Simulation summary

r2SCAN+rVV10 predicts that sinoite-structured Si2N2O(110) covered by TiN(001) (remark: this method failed its lab check) has a work of separation of 1.51 J/m², a work of adhesion (at most twice the metal's surface energy) of 1.51 J/m² and a contact angle of 99 degrees.